Simulation summary

Task: estimate the detailed balance with unit sticking on RPBE//rev-vdW-DF2 result for Al(N(CH3)2)2Cp adsorbed on Al/Ir-terminated IrAl(110) (remark: the same calculation in rev-vdW-DF2 missed its lab check on binding energies).
Answer: log10 of the desorption rate constant in s⁻¹ (200 °C) 8.3, log10 of the desorption rate constant in s⁻¹ (300 °C) 10.6 and log10 of the desorption rate constant in s⁻¹ (400 °C) 12.2

Task: estimate the r2SCAN+rVV10 result for one CO2 molecule in amorphous SiBCN with 8% H (modelled as Si28B24N54C8H10) (at one cell's lowest site, centred 2.62 Å from the nearest atom of the undisturbed glass, closest contact O to H 2.07 Å, at rest) (remark: the glass is a bond-switching model; for the intact gas, which may also react with the glass).
Answer: harmonic wavenumber of the guest with the glass held still (7th highest mode) 120 cm-1, harmonic wavenumber of the guest with the glass held still (8th highest mode) 100 cm-1 and harmonic wavenumber of the guest with the glass held still (9th highest mode) 80 cm-1

Task: estimate the hybrid DFT (HSE06) result for the point defect Sb_Si in sinoite (Si₂N₂O) (most stable configuration of each charge state) (remark: the supercell may bias an open shell's anisotropy; not checked against measurements).
Answer: slope of the formation energy with tensile biaxial strain in the (001) plane (charge 0) -192 meV/% and slope of the formation energy with tensile strain under uniaxial stress along [100] (charge 0) -112 meV/%

Task: estimate the rev-vdW-DF2//r2SCAN+rVV10 result for the rearranged bare (010) surface of β-Ga₂O₃ after fluorine replaces 10.2 oxygen atoms per square nanometer in a ratio of 2 F to one O (1.37 nm² supercell) (remark: a rebuilt layer, which a real surface needn't reach).
Answer: shift of the vacuum level from the unmodified surface (against the potential deep in the slab) 0.81 eV

Task: estimate the optB88-vdW//rev-vdW-DF2 result for SiH2OC(CF3)(CHC(CF3)(O)) adsorbed on Cu(111) (remark: the same calculation in rev-vdW-DF2 missed its lab check; some starts fell apart, so it may be short-lived).
Answer: formation energy (against H2O(g), CH4(g), SiH4(g), HF(g) and H2(g)) 8.18 eV

Task: estimate the PBE0-D3(BJ) result for the gas-phase reaction SnCl3(NC4H8) → SnCl3 + NC4H8 (NC4H8: pyrrolidino) (remark: not checked against measurements).
Answer: bond dissociation enthalpy at 298 K 223.2 kJ/mol and reaction entropy at 298 K and 1 bar 183 J/(mol K)

Q: What does LAK on r2SCAN geometries give for F-43m 3C-SiC with Bi impurities filling 3.7% of the C sites (N_Bi = 1.8×10²¹ cm⁻³) (periodic charge-neutral doping, pristine r2SCAN lattice constants, SOC not included) (remark: not checked against measurements)?
A: The Fermi level above the conduction band edge is 0.568 eV.

Q: What does RPBE on rescaled PBEsol geometries give for the (3 1̄ 1)-oriented surface of RuAl [Pm3̄m] (unreconstructed, vicinal to Al-ended (100), lowest-energy edge termination in PBEsol at midway chemical potentials, whose least coordinated atom is Al with 6 neighbours, stoichiometric) (remark: not checked against measurements)?
A: The work function is 4.0 eV.